Computed values

According to PBEsol ΔSCF on r2SCAN+rVV10 geometries, a surface Ni atom (bonded to 5 Si, and to Si of the adsorbate; level with the adsorbate-free surface's top heavy atom) beside reacted Si2H6 (split into H4Si2 (on Ni) and 2 × H (on Si)) on bare NiSi(010), in the setting Pnma, whose b is the shortest axis (coverage 0.89 per nm²) (remark: its lab check passed, but had no case like this; the thin slab distorts; the surface is metastable, as it has a lower form; its calibration, in a metal, may not carry over; other products may be lower) has a Ni 2p3/2 core-level binding energy (CLBE, Fermi-level reference, aligned to one measured peak) of 853.26 eV.

At the r2SCAN ΔSCF on r2SCAN+rVV10 geometries level, a surface Ni atom (bonded to 6 Al and 4 Ni, and to Mo of the adsorbate; 0.3 Å below the adsorbate-free surface's top heavy atom) beside intact adsorbed MoO2Cl2 on clean NiAl(110) (adsorbed at an areal density of 1.08/nm²) (remark: its lab check passed, but had no case like this) shows a Ni 2p3/2 core-level binding energy (CLBE, Fermi-level reference, aligned to one measured peak) of 853.46 eV, a Ni 2p3/2 CLS relative to the substrate component of 0.59 eV, an initial-state component of the Ni 2p3/2 binding energy shift with respect to the substrate line of 0.68 eV and a core-hole screening contribution to the Ni 2p3/2 BE shift relative to the substrate signal of -0.09 eV.